First-principles data

Q: What does r²SCAN+rVV10 give for a-Sb0.32Se0.63S0.05 (remark: a learned potential made the glass)?
A: The harmonic heat capacity (500 K) is 0.272 J/(g K) and the harmonic heat capacity (600 K) is 0.273 J/(g K).

Q: What does r2SCAN give for amorphous Fe54Co28Hf18 (remark: a learned potential made the glass)?
A: The harmonic heat capacity (500 K) is 0.308 J/(g K) and the harmonic heat capacity (600 K) is 0.311 J/(g K).

Task: estimate the r2SCAN result for Co0.74Nb0.08P0.18 amorphous alloy (remark: a learned potential made the glass).
Answer: harmonic heat capacity (100 K) 0.224 J/(g K), harmonic heat capacity (150 K) 0.309 J/(g K), harmonic heat capacity (200 K) 0.356 J/(g K), harmonic heat capacity (250 K) 0.382 J/(g K), harmonic heat capacity (300 K) 0.398 J/(g K) and harmonic heat capacity (400 K) 0.416 J/(g K)

Task: estimate the r²SCAN+rVV10 result for a-Si-H-N (37 at.% H and 8 at.% N, balance Si, ρ = 1.890 g/cm³) (remark: a learned potential made the glass).
Answer: harmonic heat capacity (500 K) 1.11 J/(g K) and harmonic heat capacity (600 K) 1.17 J/(g K)